First-principles data

At the r2SCAN+rVV10 level, a neutral Si vacancy (4-fold site) in Zr3Ni2Si4 in C2/m (27-atom cell) shows a DOS near EF (about ±0.4 eV) of 0.455 states/eV per atom.
According to r2SCAN, Zn4Ni2Sc5Y in C2/m has a DOS near EF (about ±0.4 eV) of 0.648 states/eV per atom, a Voigt–Reuss–Hill shear modulus of 43.17 GPa, a Hill-averaged Young's modulus of 111.2 GPa, an excess enthalpy over a mechanical mixture of Cmmm Sc3NiZn2 and Cmmm Y3NiZn2 of 10.40 meV/atom, a νH of 0.288 and an aggregate compressional wave velocity VP of 5.224 km/s.
At the HISS level, a neutral Pd-on-Al antisite in PdNi3Ga3Al in R3 (32-atom cell) shows a DOS near EF (about ±0.4 eV) of 0.319 states/eV per atom.
At the r2SCAN level, CuPd3Pt2 in P4/mmm shows a DOS near EF (about ±0.4 eV) of 1.283 states/eV per atom, a Voigt–Reuss–Hill shear modulus of 57.85 GPa, a Hill-averaged Young's modulus of 158.9 GPa, an elastic constant C11 of 316.6 GPa, an elastic constant C12 of 136.1 GPa and an elastic constant C13 of 185.0 GPa.
At the MGGAC level, La substituting for W (12-fold site) in W in Pm-3n (6.25% La) shows a DOS near EF (about ±0.4 eV) of 0.636 states/eV per atom.
According to WC, Al5W2 in P4/mbm has a DOS near EF (about ±0.4 eV) of 0.442 states/eV per atom.
According to r2SCAN, As substituting for Se (next to 1 Mo and 2 Nb) in NbMo3S6Se2 in Pm (1 in 4) has a DOS near EF (about ±0.4 eV) of 0.289 states/eV per atom.
At the HSE06 level, HfTaNi6 in P-6m2 shows a DOS near EF (about ±0.4 eV) of 0.284 states/eV per atom.
At the HSE12 level, Zn2La13 in P-1 shows a DOS near EF (about ±0.4 eV) of 1.006 states/eV per atom.
At the HSE06 level, Zn substituting for Ga (4-fold site) in BiGa3Pt4Sr2 in C222 (1 in 9) shows a DOS near EF (about ±0.4 eV) of 0.353 states/eV per atom.
At the PBEsol level, SnGe5 in P-4m2 shows a DOS near EF (about ±0.4 eV) of 0.071 states/eV per atom.
According to PBEsol, Ga substituting for Si (site 1 of 4) in TiSi4TaC6 in P3m1 (1 in 16) has a DOS near EF (about ±0.4 eV) of 0.172 states/eV per atom.